Task: estimate the r2SCAN+rVV10 result for the etch step (*O)2Si(OH)2 + HF(g) + H2O(g) → (*O)2SiF(OH) + H2O(g) + H2O(g) (HF replacing OH, with H2O as the proton's relay) on α-quartz SiO2(0001) with 9.7 geminal silanols per nm² (1.44 nm² cell).
Answer: bond length of the newly formed Si–F bond in the product state 1.59 Å

Task: estimate the r2SCAN+rVV10 result for the etch step (*Si)2(*SiH)Si(OH) + HF(g) + H2O(g) → (*Si)2(*SiH)SiF + H2O(g) + H2O(g) (HF replacing OH, with H2O as the proton's relay) on Si(100)-(2×1), with one OH and one H on each dimer, and every OH on the same side of the row (1.18 nm² cell).
Answer: bond length of the newly formed Si–F bond in the product state 1.62 Å

Task: estimate the r2SCAN+rVV10 result for the etch step (*Ge)2(*GeF)SiF + HF(g) → (*Ge)(*GeF)SiF2 + *GeH (HF breaking the Si-Ge back bond) on F-terminated Si0.5Ge0.5(100)-(2×1) with one F per dimer atom (cleavage of the 2.38 Å bond of the Si initially coordinated by F at 1.59 Å and Ge at 2.38, 2.38 and 2.46 Å, cell area 1.22 nm²) (remark: one random arrangement of the alloy).
Answer: d(Si–F) of the new bond in the product 1.58 Å and d(Ge–H) of the new bond in the product 1.54 Å

Q: What does r2SCAN+rVV10 give for the etch step (*N)3SiF + COF2(g) → (*N)2SiF2 + *N(COF) (COF2 breaking the Si-N back bond) on amorphous Si3N4 with 4.3 F and 4.3 NH per nm² (at the Si that starts bonded to F at 1.58, N at 1.73, N at 1.77 and N at 1.80 Å, whose 1.77 Å bond breaks, 1.16 nm² cell) (remark: its edge-sharing tetrahedra may be unusually reactive; one patch of a glass that a learned potential made; one site of one small amorphous model; the surface is metastable, as it has a lower form)?
A: The d(Si–F) of the new bond in the product is 1.57 Å and the d(N–C) of the new bond in the product is 1.36 Å.

Q: What does r2SCAN+rVV10 give for the etch step (*NH)2(*O)Si(OH) + HF(g) + NH3(g) → (*NH)(*O)SiF(OH) + *NH2 + NH3(g) (HF breaking the Si-N back bond, with NH3 as the proton's relay) on amorphous Si2N2O with 1.7 NH2, 3.4 OH and 3.4 NH per nm² (at the Si that starts bonded to O at 1.62, O at 1.66, N at 1.70 and N at 1.73 Å, whose 1.73 Å bond breaks, 1.18 nm² cell) (remark: its edge-sharing tetrahedra may be unusually reactive; one patch of a glass that a learned potential made; one site of one small amorphous model; the surface is metastable, as it has a lower form)?
A: The d(Si–F) of the new bond in the product is 1.60 Å and the d(N–H) of the new bond in the product is 1.01 Å.